Computed values

CaMn2Sb2 (P-3m1), start: HSE06 by G0W0@HSE06 -> HSE06+G0W0 band gap 1.21 eV, spin-conserving Eg^dir (G0W0/HSE06) 2.24 eV, splitting between majority- and minority-spin conduction band edges in HSE06-based G0W0 0.00 eV, VBM spin splitting (G0W0, HSE06 starting point) 0.00 eV